Computed values

the reaction CH3N(CH2)CH3* → CH3N(CH)CH3* + H* on W(110) by harmonic transition-state theory on r2SCAN+rVV10//rev-vdW-DF2 (remark: the same calculation in rev-vdW-DF2 missed its lab check on barriers) -> log10 of the forward rate constant in s⁻¹ at 200 °C 9.0, log10 of the forward rate constant in s⁻¹ at 300 °C 9.7, log10 of the forward rate constant in s⁻¹ at 400 °C 10.2, log10 kb (s⁻¹ per site, unit coverages) at 300 °C 3.5
reaction Si(CH3)(OCH(CH2N(CH3)2)(CH3))* → dmap* + SiCH3* on Ni(111), dmap: 1-dimethylamino-2-propoxide by harmonic transition-state theory on r2SCAN+rVV10//rev-vdW-DF2 (remark: the same calculation in rev-vdW-DF2 missed its lab check on barriers) -> log10 of the forward rate constant in s⁻¹ at 200 °C 5.3, log10 of the forward rate constant in s⁻¹ at 300 °C 6.7, log10 of the forward rate constant in s⁻¹ at 400 °C 7.6, log10 kb (s⁻¹ per site, unit coverages) at 300 °C 4.5
rutile-phase TiO2 containing 1 Dy in place of Ti and 1 F in place of O per 8 formula units, lowest-energy configuration in the search, zero-stress geometry, symmetry Cm by r2SCAN+rVV10 (remark: not checked against measurements) -> ECoN(Dy) 6, Δr_max(Dy) from the ideal site 0.04 Å, Δr_max(O) from the ideal site 0.27 Å, Δr_max(F) from the ideal site 0.06 Å
amorphous SiO2 with a free OH surface concentration of 1.4 × 10¹⁴ cm⁻², one impact of a neutral 50 eV Ar atom, incident at 30° from the normal, on a line that passes 1.84 Å from O 1.0 Å below the top and 1.53 Å from O 2.8 Å below the top, slab at 0 K, at the moment of the greatest force on the projectile by DFT (r2SCAN) (remark: not checked against measurements; one trajectory, not a mean; a learned potential made the glass) -> potential energy relative to the slab at rest and the projectile at infinity 19.56 eV
hexafluoroacetylacetone (enol) adsorbed on fluorinated monoclinic HfO2(-111), with 18.3 F per nm², coverage 0.76 × 10¹⁴ cm⁻², molecular state by RPBE-D3//r2SCAN+rVV10 (remark: not checked against measurements; the surface is metastable, as it has a lower form; a bond of the surface opens) -> adsorption energy (negative if bound) -0.35 eV
reaction [YF4(H2O)3]⁻(aq) ⇌ [YF4(OH)(H2O)2]²⁻(aq) + H⁺(aq) by PBE0-D3(BJ)/SMD//B3LYP-D4 with no outer waters and a literature proton hydration energy (remark: the same calculation in ωB97M-V/SMD missed its lab check; the method's mean absolute error on like measurements is 4.1 log units) -> pKa value at 25 °C 17.2
aqueous [Cu(NH2OH)(H2O)3]⁺, roughly seesaw, singlet, ligand bound by 1 amine N, protonated at O on N; ligand, in any protonation state: hydroxylamine by B3LYP-D4/C-PCM with no outer waters -> Cu–N_amine bond distance 1.977 Å, shortest Cu–OH2 bond length 2.006 Å, longest Cu–water bond distance 2.553 Å
α-PbO2-structured TiO2 with 2 Sc replacing Ti and 1 vacant O site for every 16 formula units, most stable configuration found, fully relaxed cell by DFT (LDA) (remark: the same calculation in r2SCAN+rVV10 missed its lab check; the rutile cell can't hold a distortion that may lower it; these methods wrongly put other TiO2 phases below rutile; the α-PbO2-type cell's phonons weren't tested) -> total-energy difference (this phase minus rutile) 0.7 meV per formula unit
formation of Mo(CO)2* and N* from MoN(CO)2* on the Mo/N-terminated β-Mo2N(001) slab by rev-vdW-DF2 (remark: the barrier may be far too high, as the path may not begin at the reactant's lowest pose) -> stretched Mo-N bond length in the TS geometry (bond breaking) 2.78 Å, absolute value of the transition-state imaginary frequency, frozen slab 87 cm^-1, net charge on the adsorbate at the saddle point (Bader partitioning) -2.09 e, zero-point energy contribution to the forward activation barrier -0.04 eV
the reaction Rh(CH2CHCH2)2* → Rh(CH2CHCH2)(CH2CHCH)* + H* on Rh(211) by rev-vdW-DF2 -> stretched C-H bond length in the TS geometry (bond breaking) 1.63 Å, absolute value of the transition-state imaginary frequency, frozen slab 768 cm^-1, net charge on the adsorbate at the saddle point (Bader partitioning) -0.20 e, zero-point energy contribution to the forward activation barrier -0.12 eV
GaInO4Zn (space group P2/m), O-site N, ordered cation arrangement, at the O site with 2 Ga and 2 Zn nearest neighbours, mean distance 1.99 Å, net magnetization 1 μB in charge state +2 and 2 μB in charge state +1, metastable structure in charge state +1 by hybrid DFT (HSE06) (remark: one charge is never the lowest (negative U); one charge would lose its carrier to a band) -> total mass-weighted distortion ΔQ (+2/+1) 3.65 amu^½ Å, max. atomic displacement, +2/+1 0.19 Å
single Co adatom on a free-standing pristine GaSe monolayer, at the site where it adsorbs by r2SCAN+rVV10 -> Bader charge on the Co atom 0.31 e, Hirshfeld-partitioned spin magnetization on Co 1.26 μB, net spin magnetization 1 μB, minimum Co–Ga distance 2.13 Å, minimum Co–Se distance 2.29 Å
(001)-oriented SrTiO3/BaTiO3 perovskite superlattice, 2 and 2 cation planes in turn, stress-free, space group Cm by HSE06 on r2SCAN+rVV10 geometries (remark: not checked against measurements) -> theoretical electronic band gap 3.55 eV
electron attachment to an isolated C2H3 molecule with dissociation into neutral CH2 and the CH⁻ anion, parent molecule: vinyl radical by CCSD(T)//ωB97X-D3(BJ) (remark: not checked against measurements) -> reaction threshold energy from thermochemistry at 0 K 5.79 eV
an extra H atom in amorphous Ta2N, in one cell, at the most stable site, with nearby atoms Ta 1.90, Ta 2.04, Ta 2.05 Å away, without zero-point energy by RPBE on rescaled r2SCAN geometries (remark: not checked against measurements; a learned potential made the glass) -> solution energy per atom at the most stable site relative to H2 gas -0.44 eV
two-atom system of uncharged Al and As in free space, lowest state found, V(r)/(Z_1Z_2e²/4πε_0r) by scalar-relativistic r2SCAN (remark: not checked against measurements) -> screening function χ at an internuclear separation of 1.1 Å 0.00808, screening function χ at an internuclear separation of 1.2 Å 0.00590, screening function χ at an internuclear separation of 1.3 Å 0.00423, screening function χ at an internuclear separation of 1.4 Å 0.00292, screening function χ at an internuclear separation of 1.5 Å 0.00189, screening function χ at an internuclear separation of 1.6 Å 0.00110